Simulation summary

compound  space group  case  functional  remark  result
3R-tungsten disulfide  -  Mo replacing W, 1 in 16  DFT (PBE)  doubtful: it includes the strain energy of another functional's geometry  substitution energy E_sub -0.10 eV
Al7P2As5  R3m  neutral P vacancy (site 1 of 2), 56-atom cell  DFT-LDA  doubtful: the moment doesn't fit the electron count, so bands are partly filled on this k-mesh  net μ_spin per cell 0.556 Bohr magnetons; largest local magnetic moment (spin contribution) 0.090 Bohr magnetons
CsRbSe3  Cmc21  -  rSCAN  doubtful: it includes the strain energy of another functional's geometry  enthalpy of mixing ΔH_mix from the Cmc21 end members Rb2Se3 and Cs2Se3 14.33 meV/atom
Al2AsPO8  I-4  neutral O interstitial, 24-atom cell, from the pure elements  AM05  doubtful: it includes the strain energy of another functional's geometry  formation energy E_f 1.81 eV
Au2MgZnPt8  Cm  -  DFT (PBEsol)  -  DOS near E_F (about ±0.4 eV) 0.715 states/eV per atom; enthalpy of mixing ΔH_mix from the P-6 end members AuMgPt4 and AuZnPt4 0.108 meV/atom
CoWP  Pnma  -  DFT (PBEsol)  -  DOS near E_F (about ±0.4 eV) 0.644 states/eV per atom
GeSi5N8  R-3m  neutral interstitial N, 28-atom cell, from the pure elements  DFT (PBEsol)  -  formation energy E_f 5.32 eV
CdZnS2  P-4m2  Bi replacing Cd, under -1.5% of biaxial strain in the (001) plane, 1 in 8  PBE+D3  doubtful: it includes the strain energy of another functional's geometry  substitution energy E_sub 2.60 eV
Mo2SSe3  P3m1  Sb replacing Se (site 3 of 3), 1 in 12  DFT-LDA  doubtful  net μ_spin per cell 0.000 Bohr magnetons; largest local magnetic moment (spin contribution) 0.000 Bohr magnetons
MgHgS2  R3m  (11-20) facet, 6.2 Å film  DFT (PBE)  -  mean nearest-neighbour distance 2.433 Å; slab thickness between the outermost nuclei 4.553 Å; min. internuclear distance 2.394 Å
tetragonal diiron arsenide  -  (100) facet, 9.2 Å film  DFT (PBE)  -  DOS near E_F (about ±0.2 eV) 0.899 states/eV per atom; spin polarisation near the Fermi level -47.68 %; largest local magnetic moment (spin contribution) 2.644 Bohr magnetons
Zn2SSe  R3m  (11-20) facet, 5.8 Å film  DFT (PBEsol)  -  computed band gap E_g 2.11 eV